Simulation summary

We ran r²SCAN on r²SCAN+rVV10 geometries on the adsorbed product of the step CCTBA → CO* + C11H10Co2O5* (CCTBA dissociates at its Co-C bond) on bare (111)-oriented copper surface (coverage 1.14 per nm²) (remark: the product may have lower forms) and found that its adsorbate-modified work function is 4.46 eV. We ran ωB97M-V//ωB97X-D3(BJ) on the gas-phase dissociation CoCp(PMe3) → CoCp + PMe3 (remark: not checked against measurements) and found that its bond dissociation energy at 0 K is 1.86 eV. When GaAlAs$_{2}$ (space group P-4m2) in which Se replaces 3.12% of the As atoms (6.8×10²⁰ cm⁻³) (ordered alloy, periodic array of neutral dopants, at the undoped r2SCAN lattice, no spin-orbit coupling) is calculated with TASK on r²SCAN geometries (remark: not checked against measurements), the energy of the Γ valley above the CBM (undoped) is 0.160 eV, the Γ-valley energy relative to the conduction band edge (doped minus undoped) is -0.002 eV, the energy of the conduction-band valley on the Γ→M line at 0.94 of its length relative to the CB minimum, undoped host is 0.352 eV and the change on doping of the conduction-band valley energy at 0.94 from Γ to M relative to E$_{C}$ is 0.020 eV. We ran HSE06+D3(BJ)//r²SCAN+rVV10 on Co_6/TiO$_{2}$(110) (rutile, clean surface) (lowest form found, unreacted with the surface) (remark: the same calculation in r2SCAN+rVV10 missed its lab check; an atom lies within the surface; includes the cost of raising sunken adatoms to the surface; another search's cluster is lower in this method; the program warned about an electronic state; depends on the slab's thickness) and found that its binding energy per atom relative to isolated adatoms (positive = bound) is 0.37 eV. When a single magnesium atom on the (110) face of rhodium is calculated with GGA-PBEsol (remark: the same calculation in r2SCAN+rVV10 missed its lab check on metal adatoms), the adsorption energy referenced to the isolated gas-phase atom (negative if bound) is -3.209 eV. When the band of the bend of CH bonded to two C (mixed with the C-C stretch of CH bonded to two C; the 4th highest in wavenumber of 9 such; one mode per cell) at the reacting site after the step Si-H* + SiPh(OMe)3 → Si-SiPh(OMe)2* + MeOH on Si(100)-(2×1), with one H on each dimer atom (1.2 nm² cell) is calculated with r²SCAN+rVV10 (remark: the product may have lower forms), the contribution of the assigned motion to the band is 51 %. When a suspended (010)-oriented film, 1.24 nm in thickness, of orthorhombic TiSi$_{2}$ (Fddd) (with a the shortest axis and c the longest, 18 atomic layers, both faces Si-terminated and cut 0.72 Å above the next Ti layer, with 4.9 N atoms/nm² adsorbed in an ordered layer on the top face) is calculated with r2SCAN meta-GGA (remark: partly reconstructed from the ideal cut), the z(N) − z(highest film atom) is 0.64 Å, the closest contact distance from adsorbed nitrogen to any silicon atom is 1.64 Å and the closest contact distance from adsorbed nitrogen to any titanium atom is 1.82 Å. When one impact of a neutral 75 eV Ar atom on bare Mo(110) (incident along the normal, aimed at a point 0.1 Å from the middle of the widest gap between the top atoms, on a line that passes 1.56 Å from Mo at the top and 1.72 Å from Mo at the top, slab at 0 K, at the moment of the greatest force on the projectile) is calculated with r2SCAN meta-GGA (remark: not checked against measurements; one trajectory, not a mean), the relative potential energy (reference: substrate at rest, projectile far from the surface) is 44.98 eV. When a Si atom (bonded to 2 H and N, and to N of the surface) of intact adsorbed trisilylamine on bare, distorted (100) surface of cubic TaN (coverage 0.65 per nm²) is calculated with r²SCAN+rVV10 (remark: the thin slab distorts; the surface is metastable, as it has a lower form; at best metastable, as a reacted form is lower; a bond of the surface opens), the minimum Si–H bond length is 1.49 Å, the longest Si–H bond length is 1.51 Å, the interatomic distance between bonded Si and N atoms is 1.90 Å, the Si(adsorbate)-N(surface) bond distance is 1.81 Å and the perpendicular height above the outermost heavy atom of the adsorbate-free substrate is 1.8 Å. We ran binary-encounter-Bethe (BEB) theory on G0W0 levels//ωB97X-D3(BJ) on gaseous HfCl (name: hafnium monochloride) (remark: not checked against measurements) and found that its total electron-impact ionization cross section at 8 eV is 0.475 Å², its total electron-impact ionization cross section at 10 eV is 1.67 Å², its total electron-impact ionization cross section at 12 eV is 2.66 Å², its total electron-impact ionization cross section at 15 eV is 4.44 Å², its total electron-impact ionization cross section at 20 eV is 6.70 Å² and its total electron-impact ionization cross section at 30 eV is 8.95 Å². When S on O's site next to Sc on Hf's site in monoclinic HfO2 (P21/c) (charge 0, spin 1/2, on the O site with 3 Hf at a mean 2.08 Å, about C1 symmetry, nucleus: S with 2 O at 2.35 to 2.62 Å, 1 Sc at 2.41 Å and 3 Hf at 2.44 to 2.85 Å, part of the defect and with the most spin) is calculated with r²SCAN on HSE06 geometries (remark: this charge is never the stable one; the isotropic part lacks core polarization), the ³³S hfcc a$_{iso}$ is 55.6 MHz and the b(³³S) [A∥ = a + 2b] is 55.7 MHz. We ran HSE06 on r²SCAN geometries on N on As's site at the As core of the 90° Shockley partial in GaAs (F-43m) (Burgers vector 1/6⟨112⟩, line along ⟨110⟩, glide plane (111), core structure: glide set, with the double-period reconstruction, one defect per 16.0 Å of line) (remark: the same calculation in r2SCAN missed its lab check in Si) and found that its binding energy to the dislocation (positive = attractive) at a Fermi level 0.25 eV above the VBM is 0.92 eV and its binding energy to the dislocation (positive = attractive) at a Fermi level 1.11 eV above the VBM is 1.64 eV. When aqueous-phase silicon–nitrogen bond scission by H$_{3}$PO$_{4}$ with H$_{3}$O⁺ participation in silicon oxynitride modeled as the Si(OSiH$_{3}$)$_{2}$(NH$_{2}$)-NHSiH$_{3}$ cluster (3 further explicit waters, etchant at 1 mol/L, its parts already together, associative path) is calculated with ωB97M-V/SMD//B3LYP-D4 (remark: this method missed its lab check; probably overstates the barrier, as another protonated group would leave first; ωB97M-V's Si-N barriers are far below those from measured etch rates), the gas-phase electronic energy term in the Gibbs free energy barrier ΔG‡ at 25 °C is 55.4 kJ mol⁻¹, the continuum solvation contribution to ΔG‡ at 25 °C is -26.4 kJ mol⁻¹, the ZPE contribution to ΔG‡ at 25 °C is -8.1 kJ mol⁻¹, the thermal correction to ΔH‡ at 25 °C (ZPE not included) is 1.3 kJ mol⁻¹ and the contribution of the entropy of activation to ΔG‡ at 25 °C (−TΔS‡) is -3.3 kJ mol⁻¹. When a defect pair of substitutional F on the O site and substitutional Zr on the Y site in cubic Y$_{2}$O$_{3}$ (Ia-3) (charge +1, spin 1/2, on the Y site with 6 O at a mean 2.28 Å, about C1 symmetry) is calculated with r²SCAN on HSE06 geometries, the total spin-up minus spin-down population of the F atoms is 0.02 electrons, the total spin-up minus spin-down population of the O atoms is 0.32 electrons, the total spin-up minus spin-down population of the Y atoms is 0.20 electrons and the total spin-up minus spin-down population of the Zr atoms is 0.46 electrons. When substitutional C on the Zr site in zircon-type ZrSiO$_{4}$ is calculated with DD-RSH-CAM, the emission FWHM at room temperature for hole capture in charge state -1 is 1.28 eV. When a Si atom (in H2ISi; bonded to 2 H and I, and to O of the surface) of reacted SiH2I2 (split into H2ISi (on O and Zn) and I (on Zn)) on wurtzite (B4) ZnO with a bare (10-10) surface (coverage 0.75 per nm²) is calculated with r²SCAN ΔSCF on r²SCAN+rVV10 geometries (remark: not checked against measurements; other products may be lower), the binding-energy shift ΔE$_{B}$ of the Si 2p3/2 level from that of Si bound to 2 H and 2 I in gaseous SiH$_{2}$I$_{2}$ is -1.00 eV, the initial-state ΔBE of Si 2p3/2 (reference: Si bonded to 2 H and 2 I in SiH$_{2}$I$_{2}$ vapor) is -0.11 eV and the final-state term of ΔE$_{B}$(Si 2p3/2) relative to Si coordinated to 2 H and 2 I in gaseous SiH$_{2}$I$_{2}$ is -0.89 eV. When the elementary step Al(N(CH$_{3}$)$_{2}$)(C$_{2}$H$_{5}$)$_{2}$* → Al(C$_{2}$H$_{5}$)$_{2}$* + N(CH$_{3}$)$_{2}$* on Al-terminated D0_23 ZrAl$_{3}$(110) is calculated with RPBE//rev-vdW-DF2 (remark: a stray imaginary mode, so a lower structure may lie near; a reactant or product has no intact minimum; further bonds break past the saddle), the forward barrier E$_{a}$,fwd, referenced to the adsorbed reactant is 0.49 eV and the transition-state energy referenced to the vapour-phase reactant is -0.13 eV. When an In atom (bonded to 6 O; to 5 O without the defect; 3.93 Å from the defect) at an O vacancy with one H 2.7 Å away (charge -1; as H on metal; the missing O was bonded to 1 In, 1 Ga and 1 Zn; the metals nearest to the vacant site are Zn at 1.8 Å, In at 1.8 Å, In at 2.8 Å, In at 2.9 Å and Ga at 3.1 Å) in amorphous multicomponent oxide with In, Ga and Zn cations in a mole ratio of 4:2:3 is calculated with r2SCAN meta-GGA (remark: not checked against measurements; a learned potential made the glass; metals trap two of the electrons, and in HSE06 such forms are almost never as stable as charge +1; without the cell's charged background, about 0.2 eV higher per unit of positive charge; with the core hole its sign may differ), the initial-state In 1s core-level shift (CLS) from the mean In binding energy in the defect-free film is -0.55 eV and the In 1s BE shift (initial state only, same atom, defective minus pristine) is -0.53 eV. We ran PBEsol ΔSCF on r²SCAN+rVV10 geometries on a surface Al atom (bonded to F and 3 N; 1.7 Å below the adsorbate-free surface's top heavy atom) beside intact adsorbed EtSH on AlN(0001), with three F for every four top Al atoms (coverage 1.00 per nm²) (remark: its lab check passed, but had no case like this; the slab has an unscreened polarization field; the slab's own field lowers the top's lines by roughly 0.55 eV against the substrate's; its calibration, in a metal, may not carry over; a bond of the surface opens) and found that its E$_{B}$(Al 2p3/2) (adsorbate-free surface E$_{vac}$ = 0, calibrated to one experimental line) is 79.48 eV. We ran r²SCAN ΔSCF on r²SCAN+rVV10 geometries on a Si atom (in C3H9Si; bonded to 3 C, and to F of the surface) of reacted SiMe3Cl (split into C3H9Si (on F) and Cl (on Ga)) on β-Ga$_{2}$O$_{3}$(010), fluorinated to 2.9 nm⁻² terminal and 8.7 nm⁻² bridging F (coverage 0.73 per nm²) (remark: not checked against measurements; the surface is metastable, as it has a lower form; other products may be lower) and found that its Si 2p3/2 XPS chemical shift vs. Si bonded to 3 C and one Cl in gas-phase TMCS is 0.58 eV, its initial-state effect on the Si 2p3/2 CLBE shift, referenced to Si bonded to 3 C and Cl in SiMe3Cl vapor is 1.13 eV and its ΔE$_{FS}$, final-state part of the Si 2p3/2 CLS referenced to Si bound to 3 C and Cl in gaseous (CH3)3SiCl is -0.55 eV. We ran HSE06 hybrid DFT on substitutional N on an O site with added H near the amorphous Al$_{2}$O$_{3}$/amorphous InGa$_{3}$Zn$_{2}$O$_{8}$ interface (6.3 Å into the amorphous InGa3Zn2O8 from interface 1) (remark: one site in one model; not checked against measurements) and found that its binding energy E$_{b}$ referenced to an isolated H atom, positive for a bound state, with the defect charge unchanged at +1 is 3.54 eV, its binding energy E$_{b}$ referenced to an isolated H atom, positive for a bound state, with the defect charge unchanged at 0 is 4.37 eV and its H binding energy with E$_{F}$ at the conduction band edge of a-InGa$_{3}$Zn$_{2}$O$_{8}$ (free-atom reference, positive = bound) is 3.50 eV. We ran harmonic transition-state theory on RPBE//rev-vdW-DF2 on the reaction CuCl* + Al* → AlCl* + Cu* on Al/Cu-terminated η2-CuAl(001) (axes b < c < a) (remark: the saddle is only one stage's, and another may be higher; DFT didn't follow the whole path) and found that its log10 of the forward rate constant in site⁻¹ s⁻¹ at 200 °C and unit coverages is 6.1, its log10 of the forward rate constant in site⁻¹ s⁻¹ at 300 °C and unit coverages is 7.3, its log10 of the forward rate constant in site⁻¹ s⁻¹ at 400 °C and unit coverages is 8.2 and its log10 of the reverse rate constant in s⁻¹ at 300 °C, per site at unit coverages is 10.5. When Al on Zn's site with added H near the interface of amorphous Al2O3 on ZnO(11-20) (2.3 Å into the ZnO from interface 1) is calculated with r2SCAN meta-GGA (remark: one site in one model; not checked against measurements), the H binding energy E$_{b}$ (free-atom reference, E$_{F}$ at the ZnO VBM, positive = bound) is 3.41 eV, the H binding energy E$_{b}$ (free-atom reference, positive if bound, E$_{F}$ at ZnO midgap) is 2.79 eV and the energy cost of removing the bound H as a free atom with E$_{F}$ at the conduction band edge of ZnO is 2.17 eV. We ran HISS on F on O's site in amorphous In-Ga-Zn oxide (In:Ga:Zn = 10:1:1) (mean over sites) (remark: a learned potential made the glass; not checked against measurements; a lower hop is often missed; one hop doesn't show how mobile it is; the sites that gave a value needn't be typical) and found that its lowest energy barrier for one F jump between sites at charge state +1 is 1.88 eV.